Calculated properties

Q: What does GGA-PBE give for ZnCdNi4O8 (space group F-43m) (remark: doubtful: it includes the strain energy of another functional's geometry)?
A: The mixing energy relative to ZnNi2O4 and CdNi2O4 in the Fd-3m structure is 12.32 meV atom⁻¹.